Calculated properties

crystal; symmetry; case; theory; remark; result
cobalt disilicide (CoSi2); Fm-3m; 0.2 at% Si above stoichiometry; RPBE + transition-state theory with r²SCAN vibrations; "the same calculation in r2SCAN missed its lab check on diffusion in compounds; a lower path may exist"; -d ln D/d(1/k_BT) at 300 °C, D being the net-transport (not tracer) diffusivity of Si 2.30 eV
Ba-doped m-Hf0.5Zr0.5O2 (P21/c), 3.12 cat% Ba, with 1.56% compensating O vacancies; -; epitaxial constraint: polar phase (001), biaxial strain +1%, orientation of lowest energy for this phase, 1 SQS, Zr16Hf15BaO63; r²SCAN+rVV10; -; "average QTAIM atomic charge of Ba 1.54 e; average QTAIM atomic charge of Hf 2.72 e; average QTAIM atomic charge of Zr 2.68 e; average QTAIM atomic charge of O -1.35 e"
a Si dangling bond (backed by three Si) with added F near the interface of nitrided SiO2 on Si(001); -; 1.4 Å into the Si from interface 1; hybrid DFT (HSE06); "one site in one model; the site was built around H, so may be tight; a lower structure may be missing; not checked against measurements"; "E_bind of F (isolated-atom reference, positive = stable against loss of the atom), same charge 0 with and without the atom 5.60 eV; fluorine binding energy referenced to the free atom for a Fermi level at the silicon valence band edge (positive when bound) 5.60 eV; dissociation energy to release a free F atom with the Fermi level at midgap of Si (positive if bound) 5.60 eV; binding energy E_b with respect to a free F atom (E_F at the Si CBM, E_b > 0 if bound) 5.29 eV"
diffusion of N toward the bulk at the Al-terminated θ-CuAl2(001) surface; -; 5.5 at./nm² of adsorbed N (4 per simulation cell), weakest-bound atom migrating from the shallower (≤ 2.15 Å) to the deeper (2.15–4.3 Å) subsurface region, most stable site in each, others as surface spectators; rev-vdW-DF2 + harmonic transition-state theory; "not checked against measurements; a whole plane shifted sideways, so it may depend on the slab's size"; "common logarithm of the first-order rate constant (s⁻¹) at 200 °C 3.1; common logarithm of the first-order rate constant (s⁻¹) at 300 °C 4.9; common logarithm of the first-order rate constant (s⁻¹) at 400 °C 6.1"